Task: estimate the a dielectric-dependent hybrid with spin–orbit coupling result for the junction between β-Ga2O3 and β-AlGa0.5In0.5O3, coherently strained to (001)-oriented β-Al0.75In0.25GaO3.
Answer: CBM of β-AlGa0.5In0.5O3 relative to β-Ga2O3 0.167 eV, computed bandgap of β-Ga2O3 5.04 eV and computed bandgap of β-AlGa0.5In0.5O3 5.14 eV

Q: What does HSE06 with spin–orbit coupling give for the junction between In0.4375Al0.5625As0.5Sb0.5 and InAs, coherently strained to (110)-oriented GaSb?
A: The CBM of InAs relative to In0.4375Al0.5625As0.5Sb0.5 is -0.938 eV, the VBM of In0.4375Al0.5625As0.5Sb0.5 relative to InAs is 0.113 eV, the computed bandgap of In0.4375Al0.5625As0.5Sb0.5 is 1.08 eV and the computed bandgap of InAs is 0.253 eV.

Task: estimate the HSE06 with spin–orbit coupling result for GaAs/AlAs0.125P0.4375Sb0.4375 on GaAs(001).
Answer: CBM of AlAs0.125P0.4375Sb0.4375 relative to GaAs -0.0353 eV, VBM of GaAs relative to AlAs0.125P0.4375Sb0.4375 -0.0559 eV, computed bandgap of GaAs 1.30 eV and computed bandgap of AlAs0.125P0.4375Sb0.4375 1.21 eV

Q: What does HSE06 with spin–orbit coupling give for the junction between Ga0.4375Al0.5625N and Al0.8125In0.1875N, coherently strained to (0001)-oriented GaN?
A: The CBM of Al0.8125In0.1875N relative to Ga0.4375Al0.5625N is -0.375 eV and the computed bandgap of Ga0.4375Al0.5625N is 4.22 eV.

Q: What does HSE06 with spin–orbit coupling give for the junction between Ga0.25In0.75As and In0.25Al0.25Ga0.5As, coherently strained to (001)-oriented InP?
A: The CBM of In0.25Al0.25Ga0.5As relative to Ga0.25In0.75As is 0.476 eV, the VBM of Ga0.25In0.75As relative to In0.25Al0.25Ga0.5As is 0.120 eV, the computed bandgap of Ga0.25In0.75As is 0.448 eV and the computed bandgap of In0.25Al0.25Ga0.5As is 1.04 eV.

Task: estimate the HSE06 with spin–orbit coupling result for Zn0.5625Cd0.4375Se/In0.6875Ga0.3125P on Ge0.875Sn0.125(110) (remark: this method failed a lab check: barrier for electrons).
Answer: CBM of In0.6875Ga0.3125P relative to Zn0.5625Cd0.4375Se 0.142 eV

Task: estimate the HSE06 with spin–orbit coupling result for the junction between MgTe0.8125Se0.1875 and CdS0.3125Se0.125Te0.5625, coherently strained to (001)-oriented MgTe0.8125Se0.1875.
Answer: CBM of CdS0.3125Se0.125Te0.5625 relative to MgTe0.8125Se0.1875 -1.21 eV, VBM of MgTe0.8125Se0.1875 relative to CdS0.3125Se0.125Te0.5625 -0.477 eV, computed bandgap of MgTe0.8125Se0.1875 2.88 eV and computed bandgap of CdS0.3125Se0.125Te0.5625 1.20 eV

Q: What does HSE06 with spin–orbit coupling give for Al0.75Ga0.25As0.4375P0.5625/AlAs0.9375P0.0625 on GaAs(001)?
A: The CBM of AlAs0.9375P0.0625 relative to Al0.75Ga0.25As0.4375P0.5625 is 0.113 eV, the VBM of Al0.75Ga0.25As0.4375P0.5625 relative to AlAs0.9375P0.0625 is -0.00679 eV, the computed bandgap of Al0.75Ga0.25As0.4375P0.5625 is 1.88 eV and the computed bandgap of AlAs0.9375P0.0625 is 1.99 eV.

Q: What does HSE06 with spin–orbit coupling give for Si0.25Ge0.75/Si on Ge(001)?
A: The CBM of Si relative to Si0.25Ge0.75 is -0.690 eV, the VBM of Si0.25Ge0.75 relative to Si is 0.371 eV, the computed bandgap of Si0.25Ge0.75 is 0.788 eV and the computed bandgap of Si is 0.469 eV.

Task: estimate the a dielectric-dependent hybrid with spin–orbit coupling result for the junction between LaSc0.5Al0.5O3 and Na0.5K0.5TaO3, coherently strained to (001)-oriented BaSn0.25Ti0.75O3 (remark: this method failed a lab check: barrier for electrons).
Answer: CBM of Na0.5K0.5TaO3 relative to LaSc0.5Al0.5O3 -2.42 eV

Task: estimate the HSE06 with spin–orbit coupling result for the junction between Ge0.8125Si0.1875 and Ge0.84375Si0.15625, coherently strained to (001)-oriented Si0.625Ge0.375.
Answer: CBM of Ge0.84375Si0.15625 relative to Ge0.8125Si0.1875 0.0149 eV, VBM of Ge0.8125Si0.1875 relative to Ge0.84375Si0.15625 -0.0331 eV, computed bandgap of Ge0.8125Si0.1875 0.753 eV and computed bandgap of Ge0.84375Si0.15625 0.735 eV

Q: What does HSE06 with spin–orbit coupling give for Al0.4375Ga0.5625As/Hg0.4375Mg0.5625S0.5625Se0.4375 on In0.6875Al0.3125P(110) (remark: this method failed a lab check: barrier for electrons)?
A: The CBM of Hg0.4375Mg0.5625S0.5625Se0.4375 relative to Al0.4375Ga0.5625As is -0.715 eV.

Q: What does HSE06 with spin–orbit coupling give for the junction between InAs and Ga0.1875In0.8125As, coherently strained to (001)-oriented InAs?
A: The CBM of Ga0.1875In0.8125As relative to InAs is 0.0197 eV, the VBM of InAs relative to Ga0.1875In0.8125As is -0.0571 eV, the computed bandgap of InAs is 0.300 eV and the computed bandgap of Ga0.1875In0.8125As is 0.262 eV.

Task: estimate the HSE06 with spin–orbit coupling result for the junction between Si and Ge0.3125Si0.6875, coherently strained to (110)-oriented Ge0.3125Si0.6875.
Answer: CBM of Ge0.3125Si0.6875 relative to Si 0.172 eV, VBM of Si relative to Ge0.3125Si0.6875 -0.184 eV, computed bandgap of Si 1.03 eV and computed bandgap of Ge0.3125Si0.6875 1.02 eV

Q: What does HSE06 with spin–orbit coupling give for the junction between Ge and Si0.5Ge0.375Sn0.125, coherently strained to (110)-oriented Ge?
A: The CBM of Si0.5Ge0.375Sn0.125 relative to Ge is -0.140 eV, the VBM of Ge relative to Si0.5Ge0.375Sn0.125 is 0.254 eV, the computed bandgap of Ge is 0.716 eV and the computed bandgap of Si0.5Ge0.375Sn0.125 is 0.831 eV.

Task: estimate the HSE06 with spin–orbit coupling result for the junction between ZnSe and Mg0.9375Zn0.0625S, coherently strained to (001)-oriented GaAs.
Answer: CBM of Mg0.9375Zn0.0625S relative to ZnSe 0.507 eV, VBM of ZnSe relative to Mg0.9375Zn0.0625S 1.56 eV, computed bandgap of ZnSe 2.32 eV and computed bandgap of Mg0.9375Zn0.0625S 4.38 eV